DFT results

Formula & System & Theory & Remark & net Mo GPC at 100 °C [atoms/nm²] \\
\hline
thermal ALD of Mo on Mo(110) from Mo(PhMe)2, then H2O & doses: 10 Pa for 2 s then 100 Pa for 10 s, with 5 s purges & a mean-field microkinetic model on r²SCAN+rVV10//rev-vdW-DF2 (worse than guessing on published processes) & this model missed its lab check; the model has no sink for the precursor's carbon, so any that stays limits growth; saturation is unsure, as dense layers rebuild the surface; no growth of Mo, with solid MoO2 favoured; that may be false, as this functional puts deposition too far uphill; the lack of growth may be false, as a ligand can't leave in the model & 0.00 \\